Simulation summary

gaseous CHF2CF2, name: 1,1,2,2-tetrafluoroethyl radical
functional: G0W0@ωB97X-D3(BJ)//ωB97X-D3(BJ)
remark: not checked against measurements
ionization energy of occupied level 7, counted from the highest, degenerate levels grouped: 17.5 eV
ionization energy of occupied level 8, counted from the highest, degenerate levels grouped: 18.2 eV
ionization energy of occupied level 9, counted from the highest, degenerate levels grouped: 18.9 eV
ionization energy of occupied level 10, counted from the highest, degenerate levels grouped: 19.5 eV
ionization energy of occupied level 11, counted from the highest, degenerate levels grouped: 20.2 eV
ionization energy of occupied level 12, counted from the highest, degenerate levels grouped: 20.6 eV

monoclinic Al₇BN₈ (space group No. 8), Ag interstitial defect, ordered alloy
functional: r2SCAN with HSE06 band edges
remark: a lower state may be missing
zero-phonon line for hole capture in charge state 0: 3.63 eV
Franck–Condon shift for hole capture at charge 0: 1.60 eV
average phonon energy for hole capture in charge state 0: 76 meV
Huang–Rhys factor S (lower bound, hole capture, q = 0): 21.2
classical nonradiative hole-trapping barrier (defect charge 0 before capture): 0.64 eV
luminescence band width at 300 K for capture of a hole by the defect with charge 0: 0.86 eV

a-InGaO (In:Ga = 1:1), O atom (bonded to 1 In and 2 Ga at 1.88 to 2.15 Å), quenched, defect-free, sample ID 6
functional: HSE06 on r2SCAN geometries
remark: such values missed their lab check; a learned potential made the glass
oxygen-17 quadrupolar coupling C_Q: 5.84 MHz

wurtzite GaN (space group P63mc), Li on Ga's site next to Mg on Ga's site, charge -1, spin 1, about Cs symmetry, nucleus: Ga with 4 N at 1.90 to 1.96 Å, 3.93 Å from the atom with the most spin, mean of 2 alike
functional: PBEsol on HSE06 geometries
e²qQ/h for ⁶⁹Ga: 15.5 MHz
site spin magnetisation (Voronoi-cell integration): -0.002 electrons

Si₃H₈* dissociation to SiH₃SiH₂* and SiH₃* on Si-precovered, Si-terminated NbSi₂(101̄2) (13.7 added atoms/nm²), surface cell area 1.53 nm²
functional: rev-vdW-DF2
remark: this method missed its lab check on clean surfaces' barriers; the layer has a lower arrangement that the search missed; it binds differently on the clean surface; the clean surface's value is doubtful
ΔETS relative to the clean surface (gas-phase reference for both): 1.79 eV

(2×2)-O/Ru(0001) with 1/4 ML of O at hcp sites, reaction Ti(NMe2)4 → Ti(NMe2)3* + NMe2* (dissociative adsorption), 1.01 nm² surface cell
functional: r2SCAN+rVV10
remark: this method missed its lab check on barriers; a higher saddle may lie on the way; crowded by its periodic images; other bonds change too; the saddle covers only a later part of the step; the saddle covers only part of the step
Ea,rev: 0.16 eV

polar orthorhombic (Pca21) ZrO₂ with Zn on 3.12% of the cation sites and compensating vacancies on 1.56% of the O sites, uniform switching through the tetragonal structure, (001) film, ε_biax = -2%, one quasirandom Zr₃₁ZnO₆₃ cell
functional: r2SCAN+rVV10
transition-state volume per cation: 32.96 Å³
theoretical bandgap energy (at the transition state): 4.14 eV

intermediate of the gas-phase ligand exchange BBr3 + Al(N(CH3)2)3 → BBr2N(CH3)2 + Al(N(CH3)2)2Br, singlet state, after bond formation but before bond cleavage
functional: ωB97X-D3(BJ)
separation of the aluminum and bromine atoms between which the reaction forms a bond: 2.42 Å
MBO(Al–Br) for the bond formed during the reaction: 0.68

the aqueous cleavage of the Ge-Si bond of Ge(SiH3)2(OH)-SiH3 (a cluster model of SiGe) by water (helped by H3PO4), 3 further explicit waters, etchant at 1 mol/L, direct path with no adduct
functional: r2SCAN-D4/SMD//B3LYP-D4
remark: this method missed its lab check; the change with temperature is unreliable; ωB97M-V's barriers for Ge and SiGe are far above those from measured etch rates
base-10 logarithm of the per-bond Eyring rate in s⁻¹ at 80 °C and an etchant concentration of 1 mol L⁻¹: -12.4
base-10 logarithm of the per-bond Eyring rate in s⁻¹ at 160 °C and an etchant concentration of 1 mol L⁻¹: -9.6

breaking of the zinc–oxygen bond by aqueous HF₂⁻ in the Zn(OH)(H₂O)₂–OGa(OH)₂(H₂O) cluster model of indium, gallium, zinc or tin oxide (for example IGZO or ITO), 3 additional explicit H₂O, etchant at 1 mol L⁻¹, path starting with binding of the new group at the metal center
functional: ωB97M-V/C-PCM//B3LYP-D4
remark: this method missed its lab check; another path, with a much lower barrier, may be taken instead; rough, as its top isn't a saddle; the metal has fewer neighbors than in many solids, so may react far more easily than its film; the metal may hold too few waters; ωB97M-V's barriers on metals are below measured ones; forms with a further bridge, which can be much lower, were left out
effective activation Gibbs energy at 25 °C (maximum rise above the lowest preceding minimum, reactants included): 23.4 kJ/mol
base-10 logarithm of the per-bond Eyring rate in s⁻¹ at 25 °C and an etchant concentration of 1 mol L⁻¹: 8.7

gas-phase dissociative electron attachment e⁻ + Sc(SMe)3 → Sc(SMe)2 + SMe⁻
functional: CCSD(T)//ωB97X-D3(BJ)
remark: not checked against measurements
thermochemical threshold at 0 K: 2.15 eV

the reaction Al(CH3)2F* → Al(CH3)2* + F* on Al-terminated D023-ZrAl3(110)
functional: r2SCAN+rVV10//rev-vdW-DF2
remark: this method puts whole depositions too far uphill
energy of reaction with all species adsorbed separately: 0.33 eV

product complex of the gas-phase abstraction Ti(N(CH3)2)3Cp + OH → Ti(CH3NCH2)(N(CH3)2)2Cp + H2O, spin doublet
functional: ωB97X-D3(BJ)
d(C–H) for the bond broken by the reaction: 3.04 Å
carbon-hydrogen bond order from Mayer analysis for the bond that the reaction breaks: 0.00
separation of the oxygen and hydrogen atoms between which the reaction forms a bond: 0.99 Å
MBO(O–H) for the bond formed during the reaction: 0.95

fluorinated α-Al₂O₃(0001) with 15.3 F/nm², ligand transfer F* + CH3COCl → Cl* + CH3COF, which hands Cl to a top Al atom (originally bonded to 3 O and 3 F), 1.37 nm² surface cell
functional: r2SCAN+rVV10
remark: not checked against measurements; a surface atom is also pulled from its site
reaction energy before product desorption, relative to the separated reactants: 2.15 eV

the aqueous cleavage of the Si-O bond of SiF3-OAl(OH)2(H2O) (a cluster model of a silicate of Al) by H3PO4, 3 further explicit waters, etchant at 1 mol/L, associative path
functional: ωB97M-V/SMD//B3LYP-D4
remark: this method missed its lab check; includes the metal's uptake of water; the metal may hold too few waters; forms with a further bridge, which can be much lower, were left out
Gibbs free energy change for forming the third intermediate (adduct) from the isolated reactants at 25 °C: -25.0 kJ/mol
relative Gibbs energy of TS4 (hydrogen transfer, 25 °C, separated reactants taken as zero): 1.3 kJ/mol
ΔG_IM4 relative to the sum of the isolated reactants (adduct, T = 25 °C): -25.8 kJ/mol
Gibbs energy of the fifth transition state relative to the separated reactants, Si-O breaks and H transfer, 25 °C: 8.9 kJ/mol
ΔGPC relative to isolated reactants (T = 25 °C): -18.6 kJ/mol

clean Rh(111) single-crystal surface, ordered monolayer of the carboxylic acid C13H23F3O2 (R-COOH → RCOO* + ½ H2, R = 12,12,12-trifluorododecyl), 4.6 × 10¹⁴ molecules/cm², 2 per cell
functional: rev-vdW-DF2
gauche defect count of the molecular tails: 0 per cell
avg. no. of bonds to substrate: 2 per molecule
average O–Rh bond length (molecule–surface): 2.08 Å

(100) AgCl, reaction Ag* + Cl* + CO(g) → Ag vacancy + AgCl(CO)(g) at a top Ag atom (originally bonded to 4 Cl), 1.81 nm² surface cell
functional: HSE06-D3(BJ)//r2SCAN+rVV10
remark: not checked against measurements; the whole slab distorted, so it may not be the real surface
energy of the overall reaction per atom removed: 1.69 eV

bixbyite In₂O₃ (space group No. 206), complex of substitutional Zn on the In site and substitutional F on the O site, charge +1, spin 1/2, on the In site with 6 O at a mean 2.19 Å, about C1 symmetry, nucleus: In with 6 O at 2.12 to 2.39 Å, 4.78 Å from the atom with the most spin
functional: HSE
remark: the isotropic part lacks core polarization
smallest-magnitude principal value of the ¹¹⁵In hyperfine tensor: -161 MHz
intermediate-magnitude principal value of the ¹¹⁵In hyperfine tensor: -166 MHz
largest-magnitude principal component of the indium-115 hyperfine interaction: -167 MHz

ferroelectric LiO₃Ta (space group No. 161), substitutional Ca on the Ta site
functional: HSE
remark: this charge state isn't settled
d_min(Ca–O), q = +3: 2.14 Å
distance of the Ca atom from the lattice site, charge +3: 0.21 Å
d_min(Ca–O), q = +1: 2.19 Å
distance of the Ca atom from the lattice site, charge +1: 0.09 Å
d_min(Ca–O), q = -3: 2.18 Å
distance of the Ca atom from the lattice site, charge -3: 0.03 Å

unsupported 6-cation-layer slab model of the rutile (P42/mnm) SnO₂ (110) surface, 2×1 cell, bare, doped with 2 N for O and 1 O vacancy per 43 Å² cell, dopants in the middle layers
functional: r2SCAN+rVV10
remark: not checked against measurements
average bond-vector distortion on doping, cation layer 1 from the surface, two-face average: 0.03 Å
average bond-vector distortion on doping, cation layer 2 from the surface, two-face average: 0.04 Å
average bond-vector distortion on doping, cation layer 3 from the surface, two-face average: 0.26 Å

trivalent Si center back-bonded to two Si atoms and one O atom near the Si(001)/HfO₂ interface, 0.6 Å into the Si from interface 2, the lower (001) face of Si against HfO2, total charge 0, reaction: among the atoms of Si-F + H2O, a step that breaks Si-F, Hf-O, O-Hf, Hf-O and O-H and forms Si-O, O-Hf, O-H, Hf-F and Hf-O
functional: RPBE + transition-state theory with a kT/h prefactor
remark: one path at one site in one model; a more direct path may be much lower; an end point may not be fully relaxed; not checked against measurements
base-10 logarithm of the zero-point-corrected forward rate in s⁻¹ at 125 °C: -10.0
base-10 logarithm of the zero-point-corrected forward rate in s⁻¹ at 400 °C: -0.4

Ag at the symmetric Σ5 (210)[001] tilt GB in W (bcc), replacing W, 1.11 solute atoms per nm²
functional: PBEsol with spin–orbit coupling + Landauer transport
remark: the same calculation in r2SCAN missed its lab check on pure metals' clean boundaries; may not be converged
increase in resistance-area product over the clean boundary: 0.1 fΩ m²
RA: 1.69 fΩ m²
mean reflection coefficient for electrons: 57.2 %
Landauer conductance per unit cross-sectional area: 0.3390 ×10¹⁵ S/m²

gaseous SiBrI2, name: bromodiiodosilyl radical
functional: binary-encounter-Bethe (BEB) theory on G0W0 levels//ωB97X-D3(BJ)
remark: not checked against measurements
total electron ionization cross section at 70 eV: 18.4 Å²
total electron ionization cross section at 100 eV: 16.7 Å²
total electron ionization cross section at 200 eV: 12.0 Å²
total electron ionization cross section at 500 eV: 6.56 Å²
total electron ionization cross section at 1000 eV: 3.85 Å²

hydroxylated α-cristobalite SiO₂(101) surface with a single-silanol density of 4.9 OH/nm², etch step (*O)3Si(OH) + HF(g) + HF(g) → (*O)3SiF + HF(g) + H2O(g) (HF replacing OH, with a second HF as the proton's relay), 1.63 nm² surface cell
functional: RPBE//r2SCAN+rVV10
remark: r2SCAN+rVV10 missed its lab check on barriers
ΔE‡ relative to the adsorbed state: 1.19 eV
overall barrier height with desorption, max(Ej − Ei) for state j after state i: 1.19 eV